| formula | symmetry | case | functional | remark | result | observed |
|---|---|---|---|---|---|---|
| ZrLa4N5 | I4 | - | DFT (r2SCAN) | - | shear modulus of elasticity 70 GPa; Young's modulus 177 GPa | - |
| knebelite (FeMnSiO4) | - | - | Boltzmann equation in r2SCAN+U | - | wave-like tunneling fraction of the lattice thermal conductivity at room temperature from the Boltzmann transport equation with r2SCAN+U 13.68 %; mean fractional phonon linewidth ⟨Γ/ω⟩ at room temperature from r²SCAN+U 3.2 % | - |
| cubic CaF2 | - | wavelength: 589 | HSE06 with independent particles | - | α at 589 nm based on the HSE06 electronic structure 0 per μm; ion-clamped IPA dielectric constant computed on HSE06 bands 2.10; V_d (HSE06 bands) 113.4 | electronic permittivity 2.036 (extrapolated from visible refractive index, refractive index dispersion) |
| Ru7B3 | P63mc | - | DFT-PBEsol | - | line resistivity at 8 nm linewidth and 300 K (square cross-section) 118.4 μΩ-cm | - |
| Zr3GeO8 | I-42m | - | PBE0 | - | formation energy -3.14 eV atom⁻¹ | - |
| Sn4SiSe6 | Cc | - | DFT (r2SCAN) | - | ion-clamped dielectric constant (r²SCAN) 10.16 | - |
| BSe | R-3m | - | r2SCAN+rVV10 | - | density 4.59 g cm⁻³; formation energy with respect to competing phases 12 meV/atom; cohesive energy E_c 4.73 eV atom⁻¹ | - |
| ordered In0.5Ga0.5O | R-3m | - | DFT (r2SCAN) | without scattering by electrons; metallic, and in good metals electrons carry most of the heat; the lattice part leaves out scattering by electrons, so may be too high | lattice thermal conductivity κ_a at room temperature from r2SCAN BTE calculations 21.39 W m⁻¹ K⁻¹; r2SCAN lattice thermal conductivity κ_L in the b direction at room temperature from the phonon Boltzmann equation 21.39 W m⁻¹ K⁻¹; phonon thermal conductivity along the c axis at room temperature from r2SCAN Boltzmann transport calculations 12.74 W m⁻¹ K⁻¹; Tr(κ_L)/3 of the isotopically pure material at room temperature (BTE, r2SCAN functional) 18.61 W m⁻¹ K⁻¹; maximum directional lattice thermal conductivity at room temperature from the Boltzmann transport equation with r2SCAN 21.39 W m⁻¹ K⁻¹ | - |
| Zn2SrO3 | Immm | - | DFT (r2SCAN) | - | static k value 21.4 | - |
| PdLi3H2 | P-3m1 | - | DFT (r2SCAN) | - | ρ_ph(300 K) along the best-conducting direction (r2SCAN) 4.35 μΩ-cm | - |
| GaFeBi2O6 | R3 | - | r2SCAN+U | - | density 8.58 g cm⁻³; formation energy with respect to competing phases 36 meV/atom | - |
| RuCoSrO5 | P2_1/c | - | DFT (r2SCAN) | - | formation energy -1.72 eV atom⁻¹ | - |
| Ta2Ti2C3 | C2/m | - | DFT (r2SCAN) | - | cell volume per atom 12.0 Å³ per atom | - |
| ordered Mg0.5Zn0.5Co2 | F-43m | - | DFT (r2SCAN) | - | bulk modulus K 141 GPa | - |
| Sn3Te4 | R-3m | - | r2SCAN, with independent particles | - | extinction coefficient κ of the film at a wavelength of 248 nm 2.02; 248 nm refractive index (RI) of the film 0.99 | - |
| MnAsO4 | P21/c | - | r2SCAN+U | - | MFP above which phonons contribute half of κ_L at room temperature from the Boltzmann transport equation with r²SCAN+U 11.4 nm; four-phonon scattering fraction for heat-carrying modes at room temperature from the Boltzmann transport equation with r2SCAN+U 16.4 % | - |
| Bi3Sr5O | I4/mcm | - | r2SCAN+rVV10 | - | energy change from FM to the most stable non-FM ordering -7 meV per magnetic atom | - |
| Cu2BaO4 | I4_1/a | - | r2SCAN+U | - | formation energy -1.38 eV atom⁻¹ | - |
| GaMgAgSe3 | Cm | - | HSE06 with spin-orbit coupling where it matters, over all directions | - | m_e* 0.17 mₑ | - |
| Zr4AsTe5 | C2/m | - | r2SCAN+rVV10 | - | cell volume per atom 27.3 Å³ per atom | - |
| CsNO3 | Pmmn | - | r2SCAN+rVV10 | - | density 3.86 g cm⁻³; formation energy with respect to competing phases -148 meV/atom; cohesive energy E_c 3.96 eV atom⁻¹ | CsNO3 (α): density 3.685 g/cm³ (293 K) |
| ε-W2C | - | - | DFT-PBEsol | - | bulk modulus K 359 GPa | - |
| B2AsP | P-4m2 | - | hybrid DFT (HSE06) | - | net magnetization 0.00 μB/atom | - |
| Tl3P11 | Pbcn | - | DFT (r2SCAN) | - | net magnetization 0.00 μB/atom | - |